Computed values

r2SCAN run on Sc2Pt3Si2 (scandium platinum silicide) in Pbam finished: plasma energy = 1.87 eV, Fermi-surface rms average of vF = 3.56 ×10⁵ m/s, figure of merit ρ0λ = 52.1 ×10⁻¹⁶ Ω m², ωp,min = 1.17 eV, maximum plasma frequency = 2.38 eV, product of resistivity and electron mean free path along the most favourable axis = 33.9 ×10⁻¹⁶ Ω m²
r2SCAN run on Hf2CoSb (hafnium cobalt antimonide) in P2_1/m finished: plasma energy = 2.44 eV, Fermi-surface rms average of vF = 2.96 ×10⁵ m/s, figure of merit ρ0λ = 26.0 ×10⁻¹⁶ Ω m², ωp,min = 2.10 eV, maximum plasma frequency = 2.61 eV, product of resistivity and electron mean free path along the most favourable axis = 22.9 ×10⁻¹⁶ Ω m²
r2SCAN+rVV10 run on Ba2YSe3 (barium yttrium selenide) in P-3m1 finished: plasma energy = 2.97 eV, Fermi-surface rms average of vF = 6.19 ×10⁵ m/s, figure of merit ρ0λ = 35.2 ×10⁻¹⁶ Ω m², ωp,min = 1.62 eV, maximum plasma frequency = 3.45 eV, product of resistivity and electron mean free path along the most favourable axis = 26.3 ×10⁻¹⁶ Ω m²
r2SCAN run on Fe-Ni-Cu compound Fe2Ni8Cu in C2/m finished: plasma energy = 5.52 eV, Fermi-surface rms average of vF = 3.85 ×10⁵ m/s, figure of merit ρ0λ = 9.92 ×10⁻¹⁶ Ω m², ωp,min = 5.36 eV, maximum plasma frequency = 5.61 eV, product of resistivity and electron mean free path along the most favourable axis = 8.95 ×10⁻¹⁶ Ω m²
r2SCAN run on Mn-Ni-Pt compound MnNi2Pt in P4/mmm finished: plasma energy = 5.81 eV, Fermi-surface rms average of vF = 5.85 ×10⁵ m/s, figure of merit ρ0λ = 9.70 ×10⁻¹⁶ Ω m², ωp,min = 5.58 eV, maximum plasma frequency = 5.92 eV, product of resistivity and electron mean free path along the most favourable axis = 9.38 ×10⁻¹⁶ Ω m²
r2SCAN run on Sc-Cd compound ScCd7 in Cmcm finished: plasma energy = 4.33 eV, Fermi-surface rms average of vF = 6.08 ×10⁵ m/s, figure of merit ρ0λ = 17.5 ×10⁻¹⁶ Ω m², ωp,min = 4.25 eV, maximum plasma frequency = 4.46 eV, product of resistivity and electron mean free path along the most favourable axis = 16.8 ×10⁻¹⁶ Ω m²
r2SCAN run on Hf-Ta-Nb compound HfTa4Nb3 in P4/mmm finished: plasma energy = 7.12 eV, Fermi-surface rms average of vF = 5.10 ×10⁵ m/s, figure of merit ρ0λ = 5.22 ×10⁻¹⁶ Ω m², ωp,min = 6.78 eV, maximum plasma frequency = 7.29 eV, product of resistivity and electron mean free path along the most favourable axis = 5.03 ×10⁻¹⁶ Ω m²
r2SCAN+rVV10 run on BaAg2AuBr8 in P-1 finished: plasma energy = 1.56 eV, Fermi-surface rms average of vF = 3.09 ×10⁵ m/s, figure of merit ρ0λ = 67.5 ×10⁻¹⁶ Ω m², ωp,min = 0.08 eV, maximum plasma frequency = 2.69 eV, product of resistivity and electron mean free path along the most favourable axis = 22.6 ×10⁻¹⁶ Ω m²
r2SCAN run on ZrFe5 in P6/mmm finished: plasma energy = 4.45 eV, Fermi-surface rms average of vF = 4.63 ×10⁵ m/s, figure of merit ρ0λ = 12.6 ×10⁻¹⁶ Ω m², ωp,min = 4.20 eV, maximum plasma frequency = 4.91 eV, product of resistivity and electron mean free path along the most favourable axis = 10.0 ×10⁻¹⁶ Ω m²
r2SCAN run on MnFe3P2 (manganese iron phosphide) in Pm finished: plasma energy = 2.71 eV, Fermi-surface rms average of vF = 2.67 ×10⁵ m/s, figure of merit ρ0λ = 20.8 ×10⁻¹⁶ Ω m², ωp,min = 2.68 eV, maximum plasma frequency = 2.74 eV, product of resistivity and electron mean free path along the most favourable axis = 15.8 ×10⁻¹⁶ Ω m²
r2SCAN run on Mg6Pd5As (magnesium palladium arsenide) in Immm finished: plasma energy = 4.53 eV, Fermi-surface rms average of vF = 6.53 ×10⁵ m/s, figure of merit ρ0λ = 16.5 ×10⁻¹⁶ Ω m², ωp,min = 4.22 eV, maximum plasma frequency = 4.96 eV, product of resistivity and electron mean free path along the most favourable axis = 14.3 ×10⁻¹⁶ Ω m²
r2SCAN run on Ca2Pd3AuSi4 (calcium palladium gold silicide) in P-4m2 finished: plasma energy = 4.86 eV, Fermi-surface rms average of vF = 5.98 ×10⁵ m/s, figure of merit ρ0λ = 13.3 ×10⁻¹⁶ Ω m², ωp,min = 4.74 eV, maximum plasma frequency = 4.91 eV, product of resistivity and electron mean free path along the most favourable axis = 12.6 ×10⁻¹⁶ Ω m²
r2SCAN run on Pt3Zn2Al in Cmmm finished: plasma energy = 7.18 eV, Fermi-surface rms average of vF = 12.1 ×10⁵ m/s, figure of merit ρ0λ = 12.0 ×10⁻¹⁶ Ω m², ωp,min = 5.85 eV, maximum plasma frequency = 9.06 eV, product of resistivity and electron mean free path along the most favourable axis = 7.64 ×10⁻¹⁶ Ω m²
r2SCAN run on Ba3Rh2Sn4 in C2/m finished: plasma energy = 2.33 eV, Fermi-surface rms average of vF = 3.36 ×10⁵ m/s, figure of merit ρ0λ = 33.3 ×10⁻¹⁶ Ω m², ωp,min = 1.77 eV, maximum plasma frequency = 2.61 eV, product of resistivity and electron mean free path along the most favourable axis = 27.0 ×10⁻¹⁶ Ω m²
r2SCAN run on Y4AlSe3 (yttrium aluminum selenide) in Pm-3m finished: plasma energy = 3.30 eV, Fermi-surface rms average of vF = 6.09 ×10⁵ m/s, figure of merit ρ0λ = 30.3 ×10⁻¹⁶ Ω m²
r2SCAN run on Sc-Ir-Al compound Sc5IrAl4 in P4/mmm finished: plasma energy = 3.43 eV, Fermi-surface rms average of vF = 4.71 ×10⁵ m/s, figure of merit ρ0λ = 20.8 ×10⁻¹⁶ Ω m², ωp,min = 2.48 eV, maximum plasma frequency = 3.82 eV, product of resistivity and electron mean free path along the most favourable axis = 17.3 ×10⁻¹⁶ Ω m²
r2SCAN+rVV10 run on Y7PdSe5 (yttrium palladium selenide) in Cmcm finished: plasma energy = 2.52 eV, Fermi-surface rms average of vF = 3.71 ×10⁵ m/s, figure of merit ρ0λ = 31.0 ×10⁻¹⁶ Ω m², ωp,min = 1.84 eV, maximum plasma frequency = 3.08 eV, product of resistivity and electron mean free path along the most favourable axis = 21.5 ×10⁻¹⁶ Ω m²
r2SCAN run on ScTa2Ru5B2 (scandium tantalum ruthenium boride) in Cmmm finished: plasma energy = 2.49 eV, Fermi-surface rms average of vF = 3.07 ×10⁵ m/s, figure of merit ρ0λ = 26.4 ×10⁻¹⁶ Ω m², ωp,min = 2.23 eV, maximum plasma frequency = 2.90 eV, product of resistivity and electron mean free path along the most favourable axis = 19.0 ×10⁻¹⁶ Ω m²
r2SCAN run on U-Hg compound UHg2 in P6/mmm finished: plasma energy = 2.71 eV, Fermi-surface rms average of vF = 3.65 ×10⁵ m/s, figure of merit ρ0λ = 28.0 ×10⁻¹⁶ Ω m², ωp,min = 2.28 eV, maximum plasma frequency = 3.41 eV, product of resistivity and electron mean free path along the most favourable axis = 18.5 ×10⁻¹⁶ Ω m²
r2SCAN run on Y-Ni-In compound Y6Ni2In in Immm finished: plasma energy = 1.58 eV, Fermi-surface rms average of vF = 1.72 ×10⁵ m/s, figure of merit ρ0λ = 37.7 ×10⁻¹⁶ Ω m², ωp,min = 1.42 eV, maximum plasma frequency = 1.78 eV, product of resistivity and electron mean free path along the most favourable axis = 30.4 ×10⁻¹⁶ Ω m²
r2SCAN run on Y-Ni-In compound Y4Ni4In in C2/m finished: plasma energy = 3.09 eV, Fermi-surface rms average of vF = 3.16 ×10⁵ m/s, figure of merit ρ0λ = 17.4 ×10⁻¹⁶ Ω m², ωp,min = 2.33 eV, maximum plasma frequency = 3.86 eV, product of resistivity and electron mean free path along the most favourable axis = 11.9 ×10⁻¹⁶ Ω m²
r2SCAN run on Mn2Fe4Ga2C (manganese iron gallium carbide) in P4/mmm finished: plasma energy = 4.07 eV, Fermi-surface rms average of vF = 3.91 ×10⁵ m/s, figure of merit ρ0λ = 13.4 ×10⁻¹⁶ Ω m², ωp,min = 3.76 eV, maximum plasma frequency = 4.22 eV, product of resistivity and electron mean free path along the most favourable axis = 13.2 ×10⁻¹⁶ Ω m²
r2SCAN run on NiCu5Ge2 (nickel copper germanide) in Pbam finished: plasma energy = 6.33 eV, Fermi-surface rms average of vF = 7.04 ×10⁵ m/s, figure of merit ρ0λ = 9.02 ×10⁻¹⁶ Ω m², ωp,min = 5.95 eV, maximum plasma frequency = 6.60 eV, product of resistivity and electron mean free path along the most favourable axis = 8.16 ×10⁻¹⁶ Ω m²
r2SCAN run on CePaN2 in R-3m finished: plasma energy = 3.11 eV, Fermi-surface rms average of vF = 3.25 ×10⁵ m/s, figure of merit ρ0λ = 18.0 ×10⁻¹⁶ Ω m², ωp,min = 3.07 eV, maximum plasma frequency = 3.19 eV, product of resistivity and electron mean free path along the most favourable axis = 16.2 ×10⁻¹⁶ Ω m²
r2SCAN run on Sc2CuAl3 in R-3m finished: plasma energy = 4.80 eV, Fermi-surface rms average of vF = 4.82 ×10⁵ m/s, figure of merit ρ0λ = 11.0 ×10⁻¹⁶ Ω m², ωp,min = 4.64 eV, maximum plasma frequency = 5.10 eV, product of resistivity and electron mean free path along the most favourable axis = 9.56 ×10⁻¹⁶ Ω m²
r2SCAN run on PaAs2 (protactinium arsenide) in P4/nmm finished: plasma energy = 3.83 eV, Fermi-surface rms average of vF = 4.72 ×10⁵ m/s, figure of merit ρ0λ = 17.3 ×10⁻¹⁶ Ω m², ωp,min = 1.44 eV, maximum plasma frequency = 4.58 eV, product of resistivity and electron mean free path along the most favourable axis = 12.5 ×10⁻¹⁶ Ω m²
r2SCAN run on ScZr2Ru5B2 (scandium zirconium ruthenium boride) in P4/mbm finished: plasma energy = 3.07 eV, Fermi-surface rms average of vF = 2.80 ×10⁵ m/s, figure of merit ρ0λ = 16.5 ×10⁻¹⁶ Ω m², ωp,min = 2.54 eV, maximum plasma frequency = 3.92 eV, product of resistivity and electron mean free path along the most favourable axis = 11.0 ×10⁻¹⁶ Ω m²
r2SCAN run on Mg-Pt-Au compound MgPtAu in Cmcm finished: plasma energy = 5.84 eV, Fermi-surface rms average of vF = 8.46 ×10⁵ m/s, figure of merit ρ0λ = 12.6 ×10⁻¹⁶ Ω m², ωp,min = 5.27 eV, maximum plasma frequency = 6.26 eV, product of resistivity and electron mean free path along the most favourable axis = 11.5 ×10⁻¹⁶ Ω m²
r2SCAN run on Co6NiRh in Amm2 finished: plasma energy = 6.16 eV, Fermi-surface rms average of vF = 4.37 ×10⁵ m/s, figure of merit ρ0λ = 7.73 ×10⁻¹⁶ Ω m², ωp,min = 6.11 eV, maximum plasma frequency = 6.22 eV, product of resistivity and electron mean free path along the most favourable axis = 6.93 ×10⁻¹⁶ Ω m²
r2SCAN run on Sc6C3S in P2_1/m finished: plasma energy = 1.48 eV, Fermi-surface rms average of vF = 2.12 ×10⁵ m/s, figure of merit ρ0λ = 52.1 ×10⁻¹⁶ Ω m², ωp,min = 0.69 eV, maximum plasma frequency = 2.25 eV, product of resistivity and electron mean free path along the most favourable axis = 25.0 ×10⁻¹⁶ Ω m²
r2SCAN run on Sr-Ni-Ga compound SrNi6Ga4 in P-6m2 finished: plasma energy = 3.45 eV, Fermi-surface rms average of vF = 3.32 ×10⁵ m/s, figure of merit ρ0λ = 16.4 ×10⁻¹⁶ Ω m², ωp,min = 3.15 eV, maximum plasma frequency = 3.59 eV, product of resistivity and electron mean free path along the most favourable axis = 16.1 ×10⁻¹⁶ Ω m²
r2SCAN run on Pd-Cu-Au compound Pd5Cu2Au5 in C2/m finished: plasma energy = 5.54 eV, Fermi-surface rms average of vF = 7.10 ×10⁵ m/s, figure of merit ρ0λ = 12.3 ×10⁻¹⁶ Ω m², ωp,min = 5.13 eV, maximum plasma frequency = 5.90 eV, product of resistivity and electron mean free path along the most favourable axis = 10.8 ×10⁻¹⁶ Ω m²